First-principles data

[scalar-relativistic r2SCAN] isolated neutral Al–Al atom pair, lowest-energy electronic state found: E(HOMO) at a distance of 1.4 Å = -5.18 eV, E(HOMO) at a distance of 1.5 Å = -5.23 eV, E(HOMO) at a distance of 1.6 Å = -5.29 eV, E(HOMO) at a distance of 1.8 Å = -5.32 eV, E(HOMO) at a distance of 2 Å = -4.94 eV, E(HOMO) at a distance of 2.2 Å = -4.65 eV
[scalar-relativistic r2SCAN] magnesium–selenium neutral-atom pair in isolation, lowest-energy electronic state found: E(HOMO) at a distance of 0.2 Å = -4.32 eV, E(HOMO) at a distance of 0.25 Å = -3.81 eV, E(HOMO) at a distance of 0.3 Å = -2.59 eV, E(HOMO) at a distance of 0.35 Å = -3.31 eV, E(HOMO) at a distance of 0.4 Å = -3.49 eV, E(HOMO) at a distance of 0.45 Å = -4.05 eV
[scalar-relativistic r2SCAN] an isolated pair of neutral Co and Nb atoms, lowest electronic state found: E(HOMO) at a distance of 2 Å = -3.63 eV
[scalar-relativistic r2SCAN] iridium–gold neutral-atom pair in isolation, lowest-energy electronic state found: E(HOMO) at a distance of 1 Å = -5.38 eV, E(HOMO) at a distance of 1.1 Å = -5.59 eV, E(HOMO) at a distance of 1.2 Å = -5.53 eV, E(HOMO) at a distance of 1.3 Å = -4.73 eV, E(HOMO) at a distance of 1.4 Å = -4.70 eV, E(HOMO) at a distance of 1.5 Å = -4.67 eV
[scalar-relativistic r2SCAN] sulfur–antimony neutral-atom pair in isolation, lowest-energy electronic state found: E(HOMO) at a distance of 0.6 Å = -3.17 eV, E(HOMO) at a distance of 0.7 Å = -2.79 eV, E(HOMO) at a distance of 0.8 Å = -2.78 eV, E(HOMO) at a distance of 0.9 Å = -2.77 eV, E(HOMO) at a distance of 1 Å = -2.81 eV, E(HOMO) at a distance of 1.1 Å = -2.88 eV
[scalar-relativistic r2SCAN] technetium–iodine neutral-atom pair in isolation, lowest-energy electronic state found: E(HOMO) at a distance of 1.4 Å = -4.67 eV, E(HOMO) at a distance of 1.5 Å = -4.45 eV, E(HOMO) at a distance of 1.6 Å = -4.42 eV, E(HOMO) at a distance of 1.8 Å = -4.58 eV, E(HOMO) at a distance of 2 Å = -4.34 eV, E(HOMO) at a distance of 2.2 Å = -4.23 eV
[scalar-relativistic r2SCAN] rhenium–mercury neutral-atom pair in isolation, lowest-energy electronic state found: E(HOMO) at a distance of 1.6 Å = -4.27 eV, E(HOMO) at a distance of 1.8 Å = -3.78 eV, E(HOMO) at a distance of 2 Å = -3.82 eV, E(HOMO) at a distance of 2.2 Å = -4.21 eV, E(HOMO) at a distance of 2.4 Å = -4.24 eV, E(HOMO) at a distance of 2.6 Å = -4.32 eV
[scalar-relativistic r2SCAN] an isolated pair of neutral Ge and Zr atoms, lowest electronic state found: E(HOMO) at a distance of 2.2 Å = -4.39 eV
[scalar-relativistic r2SCAN] manganese–iridium neutral-atom pair in isolation, lowest-energy electronic state found: E(HOMO) at a distance of 0.7 Å = -4.64 eV, E(HOMO) at a distance of 0.8 Å = -4.42 eV, E(HOMO) at a distance of 0.9 Å = -4.38 eV, E(HOMO) at a distance of 1 Å = -4.33 eV, E(HOMO) at a distance of 1.1 Å = -4.21 eV, E(HOMO) at a distance of 1.2 Å = -3.52 eV
[scalar-relativistic r2SCAN] calcium–krypton neutral-atom pair in isolation, lowest-energy electronic state found: E(HOMO) at a distance of 0.25 Å = -4.15 eV, E(HOMO) at a distance of 0.3 Å = -3.82 eV, E(HOMO) at a distance of 0.35 Å = -3.61 eV, E(HOMO) at a distance of 0.4 Å = -3.16 eV, E(HOMO) at a distance of 0.45 Å = -5.38 eV, E(HOMO) at a distance of 0.5 Å = -5.11 eV
[scalar-relativistic r2SCAN] an isolated pair of neutral Sr and Pb atoms, lowest electronic state found: E(HOMO) at a distance of 0.35 Å = -3.98 eV, E(HOMO) at a distance of 0.4 Å = -2.33 eV, E(HOMO) at a distance of 0.45 Å = -3.19 eV, E(HOMO) at a distance of 0.5 Å = -3.40 eV, E(HOMO) at a distance of 0.6 Å = -3.56 eV, E(HOMO) at a distance of 0.7 Å = -4.08 eV
[scalar-relativistic r2SCAN] xenon–cesium neutral-atom pair in isolation, lowest-energy electronic state found: E(HOMO) at a distance of 0.35 Å = -3.74 eV, E(HOMO) at a distance of 0.4 Å = -3.51 eV, E(HOMO) at a distance of 0.45 Å = -4.57 eV, E(HOMO) at a distance of 0.5 Å = -7.61 eV, E(HOMO) at a distance of 0.6 Å = -5.06 eV, E(HOMO) at a distance of 0.7 Å = -3.81 eV
[scalar-relativistic r2SCAN] rubidium–tellurium neutral-atom pair in isolation, lowest-energy electronic state found: E(HOMO) at a distance of 0.3 Å = -3.41 eV, E(HOMO) at a distance of 0.35 Å = -3.59 eV, E(HOMO) at a distance of 0.4 Å = -2.45 eV, E(HOMO) at a distance of 0.45 Å = -3.22 eV, E(HOMO) at a distance of 0.5 Å = -3.88 eV, E(HOMO) at a distance of 0.6 Å = -3.68 eV
[scalar-relativistic r2SCAN] an isolated pair of neutral He and F atoms, lowest electronic state found: E(HOMO) at a distance of 2 Å = -10.69 eV, E(HOMO) at a distance of 2.2 Å = -10.73 eV
[scalar-relativistic r2SCAN] an isolated pair of neutral O and Ne atoms, lowest electronic state found: E(HOMO) at a distance of 0.07 Å = -9.78 eV, E(HOMO) at a distance of 0.1 Å = -9.44 eV, E(HOMO) at a distance of 0.125 Å = -9.32 eV, E(HOMO) at a distance of 0.15 Å = -9.25 eV, E(HOMO) at a distance of 0.2 Å = -7.61 eV, E(HOMO) at a distance of 0.25 Å = -5.76 eV
[scalar-relativistic r2SCAN] oxygen–hafnium neutral-atom pair in isolation, lowest-energy electronic state found: E(HOMO) at a distance of 1.1 Å = -3.82 eV, E(HOMO) at a distance of 1.2 Å = -4.14 eV, E(HOMO) at a distance of 1.3 Å = -4.39 eV, E(HOMO) at a distance of 1.4 Å = -4.61 eV, E(HOMO) at a distance of 1.5 Å = -4.82 eV